Relaxed structures from a DFT study of these cases:
- W(CO)6 adsorbed on a full inhibitor layer of butanethiol (bound by BuSH → C4H9S* + ½ H2; 6.1 per nm²) on bare W(110)
- the reaction [C4H9S]* + W(CO)6 → [C4H9S]W(CO)5* + CO at a full inhibitor layer of butanethiol (bound by BuSH → C4H9S* + ½ H2; 6.1 per nm²) on bare W(110)
- the reaction W(CO)6 → W(CO)5* + CO* at a full inhibitor layer of butanethiol (bound by BuSH → C4H9S* + ½ H2; 6.1 per nm²) on bare W(110)
- W(CO)6 adsorbed on a full inhibitor layer of butanethiol (bound by BuSH → C4H9S* + ½ H2; 6.1 per nm²), less one molecule per cell, on bare W(110)
- the reaction [C4H9S]* + W(CO)6 → [C4H9S]W(CO)5* + CO at a full inhibitor layer of butanethiol (bound by BuSH → C4H9S* + ½ H2; 6.1 per nm²), less one molecule per cell, on bare W(110)
- the reaction W(CO)6 → W(CO)5* + CO* at a full inhibitor layer of butanethiol (bound by BuSH → C4H9S* + ½ H2; 6.1 per nm²), less one molecule per cell, on bare W(110)

They can include metastable forms and reference structures, such as a clean host or a free molecule. Learned potentials proposed many of the starting structures, and made any amorphous part.

A slab (C42H81O6S9W85), relaxed in r2SCAN+rVV10 with the first 42 atoms held:
223
Lattice="12.9382 0 0 -5.9863 11.47 0 0 0 32.5" pbc="T T F"
W 3.862 0.273 6
W 11.586 0.819 6
W 6.373 1.365 6
W 1.159 1.912 6
W 8.883 2.458 6
W 3.669 3.004 6
W -1.545 3.55 6
W 6.179 4.096 6
W 0.965 4.643 6
W 8.69 5.189 6
W 3.476 5.735 6
W -1.738 6.281 6
W 5.986 6.827 6
W 0.772 7.374 6
W 8.497 7.92 6
W 3.283 8.466 6
W -1.931 9.012 6
W 5.793 9.558 6
W 0.579 10.104 6
W -4.635 10.651 6
W 3.09 11.197 6
W 0 0 8.235
W 7.724 0.546 8.235
W 2.51 1.092 8.235
W 10.235 1.639 8.235
W 5.021 2.185 8.235
W -0.193 2.731 8.235
W 7.531 3.277 8.235
W 2.317 3.823 8.235
W 10.042 4.37 8.235
W 4.828 4.916 8.235
W -0.386 5.462 8.235
W 7.338 6.008 8.235
W 2.124 6.554 8.235
W -3.09 7.101 8.235
W 4.635 7.647 8.235
W -0.579 8.193 8.235
W 7.145 8.739 8.235
W 1.931 9.285 8.235
W -3.283 9.832 8.235
W 4.441 10.378 8.235
W -0.772 10.924 8.235
W 3.857 0.275 10.449
W 8.878 2.466 10.449
W 3.684 2.997 10.443
W -4.624 10.651 10.446
W 11.588 0.819 10.484
W 6.383 1.353 10.452
W 1.164 1.912 10.495
W -1.544 3.557 10.5
W 6.17 4.102 10.457
W 0.971 4.639 10.492
W 8.692 5.185 10.458
W 3.471 5.739 10.505
W -1.75 6.288 10.453
W 5.988 6.83 10.477
W 0.752 7.361 10.484
W 8.489 7.92 10.455
W 3.276 8.449 10.473
W -1.925 9.011 10.452
W 5.792 9.562 10.496
W 0.578 10.098 10.465
W 3.104 11.205 10.491
W 7.713 0.55 12.619
W 2.518 1.098 12.622
W 5.02 2.165 12.636
W -0.203 2.71 12.612
W 7.522 3.266 12.627
W 10.037 4.368 12.627
W 4.85 4.898 12.623
W -3.099 7.097 12.624
W -0.593 8.203 12.635
W 7.159 8.744 12.613
W -3.277 9.821 12.631
W 4.392 10.291 12.631
W -0.789 10.925 12.643
W 2.35 3.782 12.741
W 7.338 5.995 12.658
W 2.117 6.604 12.676
W 1.887 9.289 12.666
W 10.197 1.637 12.769
W -0.429 5.479 12.78
W 4.637 7.612 12.801
W -5.961 11.433 12.762
S 11.249 0.239 14.438
S 9.053 3.059 14.518
S 4.24 3.429 14.549
S 0.671 4.11 14.453
S -1.566 6.88 14.521
S 6.585 7.362 14.534
S 0.795 10.631 14.483
S -4.143 11.1 14.516
S 3.332 6.806 14.755
H 3.691 0.572 15.742
H 6.908 1.23 15.732
H 2.48 8.898 15.702
H 6.239 4 15.752
H 9.095 5.105 15.792
H 8.477 8.124 15.818
H -1.417 8.91 15.814
H 10.629 4.227 15.945
C 7.273 0.222 15.954
H 8.366 0.235 15.957
C 2.624 0.514 15.975
H 2.218 1.529 15.977
C 5.182 4.14 16
C 9.541 4.124 15.985
H 4.956 5.208 16.01
C -1.026 7.905 15.997
H 0.067 7.946 15.958
C 3.214 8.156 16.023
C 7.4 8.153 16.013
H 4.198 8.636 16.016
H 7.079 9.198 16.014
C 11.656 0.858 16.146
H -0.199 0.992 16.124
H 11.185 1.841 16.189
C 1.061 4.688 16.184
H 2.15 4.764 16.194
H 0.649 5.696 16.219
H 0.94 2.809 17.232
H 7.963 3.398 17.241
H 7.342 6.38 17.223
H -2.645 7.249 17.243
H -3.216 10.226 17.199
H 5.697 10.45 17.199
H -0.387 11.141 17.181
C 0.709 11.125 17.236
H 4.147 11.266 17.237
H 5.104 2.416 17.287
H 3.668 3.416 17.341
C 4.764 3.459 17.288
C 9.054 3.497 17.276
H -0.55 3.735 17.258
C 0.541 3.826 17.311
C -1.55 7.297 17.283
H 5.901 7.368 17.332
C 6.996 7.421 17.277
H 0.99 10.069 17.327
C -3.654 11.231 17.258
C 5.228 11.436 17.285
H 9.439 2.473 17.362
H -1.21 6.258 17.368
H 1.84 7.291 17.442
C 2.902 7.554 17.384
H -4.736 11.076 17.357
H 3.448 6.607 17.496
H 3.936 0.607 18.419
H 6.849 1.462 18.401
H 9.05 5.311 18.435
H -1.471 9.109 18.443
H 2.765 9.431 18.441
C 7.165 0.415 18.474
H 8.262 0.441 18.483
C 2.852 0.482 18.498
H 2.441 1.498 18.524
C 5.289 4.186 18.523
H 6.38 4.266 18.464
C 9.463 4.298 18.508
H 10.552 4.425 18.51
H 4.92 5.218 18.51
C -1.11 8.077 18.52
H -0.016 8.148 18.528
C 7.533 8.083 18.541
H 8.627 8.133 18.49
C 3.271 8.466 18.549
H 4.344 8.686 18.498
C 11.585 0.61 18.622
H -0.27 0.775 18.647
H 7.194 9.126 18.573
H 11.135 1.608 18.671
C 0.944 4.434 18.656
H 2.036 4.519 18.696
H 0.567 5.463 18.707
C 4.881 3.51 19.823
C 9.023 3.648 19.814
H 7.434 6.322 19.807
C -1.593 7.45 19.821
C 7.101 7.363 19.812
H -3.091 10.203 19.79
H 5.646 10.284 19.85
H 4.089 11.113 19.848
C -3.486 11.223 19.788
H -0.421 11.252 19.803
C 0.672 11.277 19.775
C 5.171 11.268 19.837
H 5.269 2.488 19.881
H 0.842 2.629 19.865
H 9.46 2.651 19.924
H 3.794 3.447 19.908
H 7.937 3.534 19.854
H -0.651 3.568 19.852
C 0.439 3.646 19.857
H -1.209 6.432 19.935
H -2.684 7.389 19.853
H 6.011 7.356 19.902
C 2.935 7.849 19.9
H 1.024 10.247 19.89
H -4.57 11.148 19.914
H 3.44 6.886 20.025
H 1.86 7.667 19.994
H 7.002 0.375 20.642
H 2.905 0.269 20.661
H 5.248 4.054 20.696
H 9.331 4.238 20.678
H 7.505 7.844 20.704
H -1.267 8.029 20.688
H 3.237 8.496 20.726
H 11.43 0.308 20.763
H 0.733 4.127 20.793
O 2.861 2.52 22.293
O 11.219 2.651 22.305
O 7.434 10.056 22.293
C -0.901 2.138 22.921
C 2.017 2.056 22.913
C -5.486 11.022 22.907
W 0.538 1.24 24.065
C 1.962 0.359 25.246
C 12.009 0.429 25.246
C 0.586 2.9 25.268
O 0.617 3.824 25.94
O -3.228 11.336 25.903
O 5.206 11.443 25.904

A slab (C41H81O5S9W85), relaxed in r2SCAN+rVV10 with the first 42 atoms held:
221
Lattice="12.9382 0 0 -5.9863 11.47 0 0 0 32.5" pbc="T T F"
W 3.862 0.273 6
W 11.586 0.819 6
W 6.373 1.365 6
W 1.159 1.912 6
W 8.883 2.458 6
W 3.669 3.004 6
W -1.545 3.55 6
W 6.179 4.096 6
W 0.965 4.643 6
W 8.69 5.189 6
W 3.476 5.735 6
W -1.738 6.281 6
W 5.986 6.827 6
W 0.772 7.374 6
W 8.497 7.92 6
W 3.283 8.466 6
W -1.931 9.012 6
W 5.793 9.558 6
W 0.579 10.104 6
W -4.635 10.651 6
W 3.09 11.197 6
W 0 0 8.235
W 7.724 0.546 8.235
W 2.51 1.092 8.235
W 10.235 1.639 8.235
W 5.021 2.185 8.235
W -0.193 2.731 8.235
W 7.531 3.277 8.235
W 2.317 3.823 8.235
W 10.042 4.37 8.235
W 4.828 4.916 8.235
W -0.386 5.462 8.235
W 7.338 6.008 8.235
W 2.124 6.554 8.235
W -3.09 7.101 8.235
W 4.635 7.647 8.235
W -0.579 8.193 8.235
W 7.145 8.739 8.235
W 1.931 9.285 8.235
W -3.283 9.832 8.235
W 4.441 10.378 8.235
W -0.772 10.924 8.235
W 3.853 0.27 10.447
W 8.868 2.464 10.445
W 3.686 3.009 10.438
W 6.172 4.104 10.445
W -1.956 9.028 10.433
W -4.632 10.664 10.399
W 11.581 0.818 10.456
W 6.371 1.338 10.457
W 1.151 1.918 10.461
W -1.554 3.575 10.514
W 0.984 4.648 10.507
W 8.704 5.194 10.486
W 3.506 5.729 10.481
W -1.734 6.279 10.511
W 5.996 6.821 10.474
W 0.791 7.352 10.46
W 8.507 7.929 10.45
W 3.276 8.451 10.508
W 5.779 9.567 10.473
W 0.584 10.088 10.506
W 3.084 11.196 10.51
W 7.166 8.781 12.534
W 2.488 1.128 12.561
W 4.987 2.202 12.632
W -0.248 2.679 12.567
W 7.488 3.283 12.596
W 7.325 5.995 12.645
W -0.606 8.214 12.582
W 4.414 10.317 12.618
W 7.745 0.555 12.672
W 10.201 1.656 12.743
W 2.317 3.785 12.679
W 9.983 4.332 12.739
W 4.827 4.889 12.681
W 2.229 6.574 12.74
W -3.069 7.101 12.747
W -3.315 9.846 12.7
W -5.934 11.419 12.701
W 4.705 7.629 12.776
W 1.905 9.304 12.843
W -0.834 10.966 12.757
W -0.28 5.452 12.954
C 0.854 7.771 14.053
C -1.771 9.094 14.18
S 11.37 0.335 14.375
C 5.469 0.604 14.391
O 0.919 6.456 14.396
O -3.046 8.592 14.374
S 8.865 2.806 14.489
S 0.721 3.756 14.504
S -2.122 5.726 14.514
S 6.641 7.469 14.467
S -4.161 11.32 14.485
S 4.258 3.409 14.58
S 3.726 6.456 14.663
S 1.905 10.769 14.83
W 0.012 9.334 15.121
O 5.631 1.068 15.475
H -0.288 1.681 15.814
H 6.336 3.413 15.79
H 3.974 10.238 15.799
H 8.265 8.443 15.944
H 3.507 0.733 15.951
C 11.766 1.091 16.04
C 5.359 3.827 16.038
H -2.22 7.516 16.023
H 2.703 8.163 16.003
C 2.486 0.403 16.134
H 8.575 4.519 16.104
H 5.425 4.916 16.059
C 7.211 8.193 16.076
H 9.428 0.398 16.213
H 10.94 1.779 16.21
C 9.121 3.576 16.175
H 10.188 3.781 16.203
C 1.161 4.31 16.225
H 2.251 4.299 16.189
H 0.834 5.347 16.239
H 9.323 6.442 16.194
C -2.526 6.48 16.161
C 3.565 7.526 16.19
H 4.464 8.147 16.227
H 6.643 9.124 16.157
C 3.147 10.823 16.188
H 1.886 1.283 16.367
C 0.305 8.172 16.644
C -0.485 10.252 16.84
H -2.805 10.069 17.067
H 5.294 10.765 17.148
C 11.967 0.139 17.204
H 7.58 6.376 17.185
H -4.515 10.291 17.216
C -3.569 10.829 17.235
H 6.98 11.189 17.153
H 4.864 2.155 17.28
H 7.622 2.487 17.279
C 4.772 3.243 17.312
H -0.796 5.943 17.295
H 5.927 6.925 17.256
C 6.96 7.278 17.26
H 9.22 1.813 17.377
H 1 2.507 17.395
C 8.679 2.754 17.365
H -0.462 3.483 17.38
C 0.631 3.534 17.407
H 3.697 3.456 17.355
C -1.874 5.93 17.404
H 4.143 5.854 17.406
H 2.428 6.165 17.376
C 3.398 6.651 17.428
H 1.955 9.528 17.394
C 2.709 10.299 17.541
H -2.169 4.906 17.601
O 0.548 7.569 17.627
O -0.639 10.655 17.919
H 3.578 9.782 17.955
H 7.374 0.405 18.206
H -2.067 7.854 18.346
H 3.46 0.717 18.532
H 10.831 1.387 18.543
H 6.502 3.634 18.522
H 8.267 8.396 18.539
C 2.598 0.047 18.59
C 11.774 0.834 18.553
C 5.424 3.765 18.586
H 8.484 4.495 18.608
C -2.289 6.808 18.585
C 7.249 8.002 18.571
H 6.591 8.875 18.636
C 2.214 11.275 18.593
H -0.387 1.581 18.689
C 8.955 3.508 18.673
H 10.029 3.699 18.745
C 1.093 4.214 18.695
H 2.185 4.274 18.681
H 5.269 4.843 18.67
H 0.739 5.248 18.69
H -3.374 6.74 18.696
H 9.004 0.495 18.844
H 1.726 0.69 18.766
C 3.494 7.4 18.758
H 4.456 7.925 18.811
H 2.722 8.162 18.786
H -2.332 9.934 19.623
H 5.03 10.581 19.64
H 1 9.826 19.662
C 5.805 11.347 19.735
H 5.124 1.99 19.792
C 4.896 3.059 19.828
H 7.732 6.265 19.786
C 7.072 7.136 19.81
C -3.207 10.57 19.769
H 6.768 10.839 19.816
H 7.532 2.369 19.887
H 3.809 3.156 19.907
C -1.626 6.436 19.903
H -0.547 6.594 19.856
H 6.049 6.766 19.896
H -4.075 9.924 19.908
C 1.784 10.557 19.867
C 8.524 2.815 19.964
H -0.436 3.43 20.031
C 0.651 3.529 19.98
H 3.955 5.655 20.009
C 3.309 6.534 20
H 1.084 2.529 20.073
H 2.278 6.186 20.075
H 9.217 2.019 20.243
H -1.806 5.388 20.158
H 2.627 10.028 20.322
H 1.399 11.263 20.606
H 11.62 0.41 20.672
H 5.334 3.466 20.743
H -2.018 7.047 20.719
H 7.301 7.697 20.719
H -3.061 11.13 20.695
H 8.506 3.533 20.787
H 0.97 4.107 20.85
H 3.524 7.112 20.901

A slab (C38H72O6S8W85), relaxed in r2SCAN+rVV10 with the first 42 atoms held:
209
Lattice="12.9382 0 0 -5.9863 11.47 0 0 0 32.5" pbc="T T F"
W 3.862 0.273 6
W 11.586 0.819 6
W 6.373 1.365 6
W 1.159 1.912 6
W 8.883 2.458 6
W 3.669 3.004 6
W -1.545 3.55 6
W 6.179 4.096 6
W 0.965 4.643 6
W 8.69 5.189 6
W 3.476 5.735 6
W -1.738 6.281 6
W 5.986 6.827 6
W 0.772 7.374 6
W 8.497 7.92 6
W 3.283 8.466 6
W -1.931 9.012 6
W 5.793 9.558 6
W 0.579 10.104 6
W -4.635 10.651 6
W 3.09 11.197 6
W 0 0 8.235
W 7.724 0.546 8.235
W 2.51 1.092 8.235
W 10.235 1.639 8.235
W 5.021 2.185 8.235
W -0.193 2.731 8.235
W 7.531 3.277 8.235
W 2.317 3.823 8.235
W 10.042 4.37 8.235
W 4.828 4.916 8.235
W -0.386 5.462 8.235
W 7.338 6.008 8.235
W 2.124 6.554 8.235
W -3.09 7.101 8.235
W 4.635 7.647 8.235
W -0.579 8.193 8.235
W 7.145 8.739 8.235
W 1.931 9.285 8.235
W -3.283 9.832 8.235
W 4.441 10.378 8.235
W -0.772 10.924 8.235
W 3.858 0.275 10.455
W 11.583 0.813 10.484
W 6.376 1.358 10.46
W 1.168 1.912 10.487
W 8.881 2.466 10.463
W 3.682 3.004 10.46
W -1.549 3.559 10.487
W 6.171 4.102 10.46
W 0.957 4.628 10.479
W 8.694 5.186 10.455
W 3.465 5.727 10.496
W -1.744 6.293 10.46
W 5.983 6.826 10.465
W 0.771 7.36 10.497
W 8.488 7.919 10.46
W 3.278 8.458 10.452
W -1.922 9.007 10.46
W 5.801 9.566 10.485
W 0.579 10.1 10.465
W -4.627 10.653 10.463
W 3.093 11.207 10.485
W 7.711 0.555 12.616
W 2.515 1.084 12.62
W 5.018 2.173 12.648
W -0.227 2.676 12.598
W 7.514 3.27 12.644
W 10.032 4.37 12.62
W 4.826 4.93 12.645
W 7.338 5.996 12.649
W 2.163 6.618 12.614
W -3.099 7.092 12.648
W -0.566 8.198 12.646
W 7.158 8.732 12.616
W -3.281 9.813 12.644
W 4.407 10.32 12.618
W -0.783 10.918 12.649
W 4.633 7.625 12.69
W 1.913 9.273 12.69
W 10.208 1.63 12.771
W 2.332 3.804 12.776
W -0.411 5.466 12.776
W 6.956 11.443 12.772
S 0.563 3.977 14.42
S 11.167 0.128 14.481
S 9.059 3.142 14.545
S 4.112 3.479 14.523
S -1.522 6.893 14.523
S 6.378 7.274 14.49
S 0.793 10.658 14.491
S -4.11 11.123 14.546
H 3.81 0.448 15.747
H 6.613 1.257 15.7
H 8.863 5.223 15.748
H 8.289 8.09 15.697
H 5.82 4.628 15.786
H -1.303 8.935 15.792
C 7.163 0.338 15.927
H 8.232 0.559 15.889
C 7.22 8.149 15.926
H 6.919 9.199 15.887
C 2.742 0.494 15.983
H 2.434 1.543 15.975
C 9.397 4.298 15.986
C 4.761 4.449 15.995
H 10.47 4.51 15.983
H 4.231 5.406 15.982
C -0.967 7.915 15.998
H 0.126 7.893 15.987
H 4.629 9.018 15.978
H 3.147 9.916 15.98
C 0.557 3.972 16.268
C 4.897 11.131 16.266
H 0.294 1.851 16.502
H -1.201 2.756 16.497
C 4.121 9.85 16.475
H 1.61 4.001 16.557
H 0.095 4.919 16.554
H 10.373 0.527 16.698
H 5.901 11.079 16.698
C -0.168 2.778 16.859
H 5.021 2.683 17.182
H 7.856 3.453 17.213
H 7.182 6.44 17.218
H -2.652 7.313 17.18
C 6.853 7.486 17.235
H -3.282 10.213 17.22
H -0.319 10.978 17.219
C 0.76 11.173 17.236
C 4.544 3.667 17.273
C 8.934 3.65 17.274
C -1.559 7.356 17.275
H 5.764 7.455 17.34
H 1.239 10.194 17.339
C -3.605 11.26 17.275
H 9.41 2.667 17.379
H 3.475 3.47 17.412
H -1.23 6.319 17.416
H -4.697 11.229 17.381
H 3.666 7.41 17.77
H 2.168 8.319 17.772
C 3.944 9.556 17.964
C 3.166 8.274 18.216
H 4.075 0.496 18.403
C 7.098 0.566 18.444
H 8.165 0.815 18.409
H 6.572 1.524 18.37
C -0.141 2.833 18.388
H 6.154 4.567 18.384
H 8.773 5.475 18.405
C 7.456 8.198 18.442
H 8.548 8.18 18.364
H -1.525 9.201 18.384
H 7.178 9.259 18.408
H 4.928 9.492 18.442
H 3.434 10.399 18.444
C 2.986 0.456 18.508
H 2.656 1.5 18.55
C 5.081 4.387 18.506
C 9.239 4.489 18.511
C -1.182 8.168 18.51
H 10.317 4.678 18.56
H 4.618 5.378 18.58
H -0.09 8.224 18.59
H 0.902 2.867 18.726
H -0.596 3.773 18.719
H 12.541 0.711 18.766
H 11.034 1.624 18.762
O 1.581 5.656 18.765
C -0.852 1.663 19.052
H 3.049 8.079 19.286
H 5.269 2.604 19.736
H -2.852 7.499 19.731
C 4.821 3.6 19.782
H 7.702 3.613 19.77
C 8.774 3.826 19.801
H 7.281 6.536 19.833
C -1.763 7.571 19.783
C 7.006 7.592 19.764
H -3.071 10.168 19.78
H -0.275 11.101 19.834
C -3.375 11.217 19.803
C 0.787 11.352 19.765
H 3.748 3.46 19.93
C 1.548 5.617 19.91
H -1.383 6.559 19.938
H 5.919 7.649 19.866
H 1.347 10.419 19.865
H 9.292 2.878 19.962
H -4.456 11.242 19.964
H -0.808 1.739 20.141
H 7.024 0.514 20.619
H 7.448 8.109 20.617
H 3.082 0.216 20.668
H 5.222 4.107 20.661
H 8.967 4.458 20.669
H -1.51 8.167 20.662
O 2.201 2.45 21.975
C 1.98 3.573 21.956
O -1.544 4.673 21.968
C -0.452 5.018 21.955
W 1.521 5.568 21.954
C 3.499 6.097 21.988
O 4.597 6.418 22.019
C 1.043 7.56 21.999
O 0.802 8.678 22.04
C 1.519 5.539 24.005
O 1.53 5.521 25.148

A slab (C38H72O6S8W85), relaxed in r2SCAN+rVV10 with the first 42 atoms held:
209
Lattice="12.9382 0 0 -5.9863 11.47 0 0 0 32.5" pbc="T T F"
W 3.862 0.273 6
W 11.586 0.819 6
W 6.373 1.365 6
W 1.159 1.912 6
W 8.883 2.458 6
W 3.669 3.004 6
W -1.545 3.55 6
W 6.179 4.096 6
W 0.965 4.643 6
W 8.69 5.189 6
W 3.476 5.735 6
W -1.738 6.281 6
W 5.986 6.827 6
W 0.772 7.374 6
W 8.497 7.92 6
W 3.283 8.466 6
W -1.931 9.012 6
W 5.793 9.558 6
W 0.579 10.104 6
W -4.635 10.651 6
W 3.09 11.197 6
W 0 0 8.235
W 7.724 0.546 8.235
W 2.51 1.092 8.235
W 10.235 1.639 8.235
W 5.021 2.185 8.235
W -0.193 2.731 8.235
W 7.531 3.277 8.235
W 2.317 3.823 8.235
W 10.042 4.37 8.235
W 4.828 4.916 8.235
W -0.386 5.462 8.235
W 7.338 6.008 8.235
W 2.124 6.554 8.235
W -3.09 7.101 8.235
W 4.635 7.647 8.235
W -0.579 8.193 8.235
W 7.145 8.739 8.235
W 1.931 9.285 8.235
W -3.283 9.832 8.235
W 4.441 10.378 8.235
W -0.772 10.924 8.235
W 3.859 0.275 10.455
W 11.583 0.813 10.484
W 6.376 1.357 10.46
W 1.168 1.912 10.487
W 8.881 2.466 10.463
W 3.682 3.004 10.459
W -1.549 3.559 10.487
W 6.171 4.102 10.461
W 0.957 4.628 10.479
W 8.693 5.187 10.455
W 3.465 5.727 10.496
W -1.745 6.293 10.459
W 5.983 6.826 10.466
W 0.77 7.36 10.496
W 8.488 7.919 10.46
W 3.278 8.458 10.452
W -1.922 9.007 10.461
W 5.8 9.566 10.485
W 0.579 10.1 10.466
W -4.627 10.653 10.463
W 3.093 11.207 10.485
W 7.712 0.555 12.616
W 2.516 1.084 12.621
W 5.017 2.172 12.647
W -0.227 2.676 12.599
W 7.514 3.27 12.644
W 10.032 4.37 12.621
W 4.826 4.93 12.646
W 7.337 5.996 12.65
W 2.163 6.618 12.614
W -3.099 7.092 12.647
W -0.566 8.198 12.646
W 7.158 8.732 12.616
W -3.281 9.813 12.644
W 4.406 10.32 12.618
W -0.783 10.917 12.65
W 4.633 7.624 12.691
W 1.912 9.273 12.691
W 10.208 1.629 12.772
W 2.332 3.804 12.775
W -0.411 5.466 12.775
W 6.956 11.442 12.772
S 0.565 3.981 14.419
S 11.167 0.128 14.481
S 9.06 3.142 14.544
S 4.112 3.476 14.522
S -1.525 6.893 14.522
S 6.38 7.276 14.492
S 0.795 10.66 14.492
S -4.11 11.124 14.544
H 6.613 1.259 15.703
H 8.291 8.084 15.703
H 3.807 0.438 15.755
H 5.827 4.604 15.793
H 8.86 5.218 15.755
H -1.321 8.935 15.793
C 7.162 0.34 15.93
H 8.231 0.562 15.893
C 7.222 8.145 15.931
H 6.924 9.196 15.894
C 2.739 0.485 15.989
H 2.433 1.534 15.987
C 9.395 4.293 15.989
C 4.765 4.437 15.997
H 10.467 4.506 15.988
H 4.247 5.4 15.984
C -0.976 7.917 15.997
H 0.118 7.905 15.984
H 4.634 9.023 15.984
H 3.151 9.922 15.984
C 0.57 3.99 16.267
C 4.901 11.137 16.267
H 0.306 1.871 16.518
H -1.188 2.778 16.518
H 1.625 4.02 16.549
H 0.111 4.94 16.549
C 4.125 9.856 16.479
H 10.378 0.534 16.698
H 5.906 11.086 16.698
C -0.152 2.801 16.872
H 5.001 2.667 17.183
H 7.853 3.44 17.21
H 7.178 6.434 17.221
H -2.653 7.303 17.183
C 6.851 7.481 17.239
H -3.292 10.193 17.21
H -0.32 10.979 17.221
C 0.759 11.174 17.239
C 8.93 3.639 17.274
C 4.534 3.655 17.273
C -1.56 7.349 17.273
H 5.761 7.453 17.341
H 1.238 10.195 17.34
C -3.612 11.241 17.274
H 9.409 2.656 17.376
H 3.461 3.468 17.406
H -1.227 6.313 17.407
H -4.705 11.212 17.376
H 3.671 7.417 17.779
H 2.172 8.325 17.781
C 3.948 9.564 17.968
C 3.171 8.281 18.223
H 4.066 0.465 18.409
C 7.098 0.565 18.447
H 8.166 0.811 18.414
H 6.576 1.525 18.373
C -0.114 2.863 18.4
H 6.147 4.536 18.396
H 8.766 5.461 18.409
C 7.452 8.192 18.447
H 8.545 8.172 18.374
H -1.532 9.187 18.395
H 7.176 9.252 18.414
H 4.932 9.5 18.447
H 3.437 10.407 18.447
C 2.977 0.423 18.515
C 5.071 4.366 18.511
C 9.232 4.474 18.515
C -1.182 8.156 18.511
H 2.646 1.466 18.568
H 10.31 4.661 18.568
H 4.617 5.361 18.587
H -0.09 8.218 18.587
H 0.931 2.897 18.731
H -0.565 3.806 18.732
H -0.372 0.742 18.782
H 11.06 1.658 18.783
O 1.586 5.664 18.79
C -0.824 1.695 19.069
H 3.056 8.089 19.294
H 5.23 2.573 19.731
H -2.842 7.462 19.731
C 4.795 3.575 19.782
H 7.69 3.597 19.767
C 8.761 3.81 19.802
H 7.274 6.529 19.838
C -1.754 7.545 19.782
C 6.998 7.585 19.768
H -3.077 10.121 19.767
H -0.281 11.109 19.837
C -3.382 11.169 19.802
C 0.783 11.352 19.768
H 3.719 3.449 19.927
C 1.552 5.611 19.935
H -1.363 6.535 19.928
H 5.911 7.642 19.867
H 1.336 10.415 19.867
H 9.278 2.86 19.965
H -4.463 11.191 19.965
H -0.777 1.772 20.158
H 7.025 0.511 20.623
H 7.438 8.102 20.623
H 3.078 0.159 20.671
H 5.201 4.07 20.665
H 8.95 4.442 20.671
H -1.505 8.136 20.665
O 2.157 2.422 21.98
C 1.952 3.549 21.97
O -1.555 4.673 21.98
C -0.461 5.012 21.969
W 1.515 5.549 21.977
C 3.5 6.053 22.014
O 4.604 6.355 22.045
C 1.043 7.542 22.014
O 0.8 8.66 22.043
C 1.498 5.524 24.028
O 1.493 5.513 25.172
